Simulation summary

Within transition-state theory on PBEsol, an isolated Ag adatom at the B-type step (triangular microfacet) on Pt(111) (remark: the same calculation in r2SCAN+rVV10 missed its lab check on barriers) is found to have a rate per path of hopping on the terrace (25 °C) of 1.5e+10 s⁻¹ and a rate per path of hopping on the terrace (100 °C) of 3.8e+10 s⁻¹.

a single Ir adatom at a B step (with a triangular microfacet), with Co in every second site of its edge, of Ir(111) was studied in transition-state theory on PBEsol (remark: the same calculation in r2SCAN+rVV10 missed its lab check on barriers; the adatom is metastable, as it's lower once it enters or rearranges the surface; the added element's arrangement is assumed), where its rate per path of hopping on the terrace (25 °C) equals 350000 s⁻¹, its rate per path of hopping on the terrace (100 °C) equals 8.4e+06 s⁻¹, its rate per path of hopping on the terrace (250 °C) equals 3.2e+08 s⁻¹ and its rate per path of hopping on the terrace (400 °C) equals 2.4e+09 s⁻¹.

a lone Mn adatom at a square-microfaceted A step on Cu(111) was studied in transition-state theory on RPBE with r2SCAN+rVV10's prefactor (remark: the same calculation in r2SCAN+rVV10 missed its lab check on barriers; only a scale, as the barrier is under 3 kT), where its rate per path of hopping on the terrace (25 °C) equals 4.9e+11 s⁻¹, its rate per path of hopping on the terrace (100 °C) equals 6.2e+11 s⁻¹, its rate per path of hopping on the terrace (250 °C) equals 8.1e+11 s⁻¹ and its rate per path of hopping on the terrace (400 °C) equals 9.4e+11 s⁻¹.

a single Zn adatom at an A step (with a square microfacet) of Ni(111) was studied in transition-state theory on RPBE (remark: the same calculation in r2SCAN+rVV10 missed its lab check on barriers; only a scale, as the barrier is under 3 kT), where its rate per path of hopping on the terrace (25 °C) equals 1.7e+11 s⁻¹, its rate per path of hopping on the terrace (100 °C) equals 2.6e+11 s⁻¹, its rate per path of hopping on the terrace (250 °C) equals 4.2e+11 s⁻¹ and its rate per path of hopping on the terrace (400 °C) equals 5.5e+11 s⁻¹.

a single W adatom at a close-packed step on the Nb(110) surface was studied in transition-state theory on r2SCAN+rVV10 with PBEsol's prefactor (remark: this method missed its lab check on barriers; the adatom is metastable, as it's lower once it enters or rearranges the surface; the program warned about an electronic state; the slab's magnetism may be an artefact), where its rate per path of hopping on the terrace (25 °C) equals 7300 s⁻¹, its rate per path of hopping on the terrace (100 °C) equals 340000 s⁻¹, its rate per path of hopping on the terrace (250 °C) equals 2.7e+07 s⁻¹ and its rate per path of hopping on the terrace (400 °C) equals 3e+08 s⁻¹.

Within transition-state theory on PBEsol with r2SCAN+rVV10's prefactor, a single Zn adatom at an A step (with a square microfacet) of Au(111) (remark: the same calculation in r2SCAN+rVV10 missed its lab check on barriers; only a scale, as the barrier is under 3 kT) is found to have a rate per path of hopping on the terrace (250 °C) of 1.4e+11 s⁻¹ and a rate per path of hopping on the terrace (400 °C) of 2.5e+11 s⁻¹.

a single In adatom at an A step (with a square microfacet) of Rh(111) was studied in transition-state theory on r2SCAN+rVV10 with PBEsol's prefactor (remark: this method missed its lab check on barriers; the slab's magnetism may be an artefact), where its rate per path of hopping on the terrace (25 °C) equals 5.8e+10 s⁻¹.

Within transition-state theory on RPBE with PBEsol's prefactor, a lone Fe adatom at a square-microfaceted A step on Ru(0001) (remark: the same calculation in r2SCAN+rVV10 missed its lab check on barriers) is found to have a rate per path of hopping on the terrace (25 °C) of 2.8e+08 s⁻¹, a rate per path of hopping on the terrace (100 °C) of 1.8e+09 s⁻¹, a rate per path of hopping on the terrace (250 °C) of 1.5e+10 s⁻¹ and a rate per path of hopping on the terrace (400 °C) of 4.9e+10 s⁻¹.

Within transition-state theory on RPBE with r2SCAN+rVV10's prefactor, a lone Cu adatom at a square-microfaceted A step on Mg(0001) (remark: the same calculation in r2SCAN+rVV10 missed its lab check on barriers; the adatom is metastable, as it's lower once it enters or rearranges the surface; only a scale, as the barrier is under 3 kT) is found to have a rate per path of hopping on the terrace (25 °C) of 5.1e+11 s⁻¹, a rate per path of hopping on the terrace (100 °C) of 6e+11 s⁻¹, a rate per path of hopping on the terrace (250 °C) of 7.3e+11 s⁻¹ and a rate per path of hopping on the terrace (400 °C) of 8.1e+11 s⁻¹.